First-principles data

compound  space group  method  formation energy [eV/atom]
ordered Sc<sub>0.2</sub>In<sub>0.4</sub>Al<sub>0.4</sub>N  R3m  PET-OMat-S (machine-learned potential)  -0.78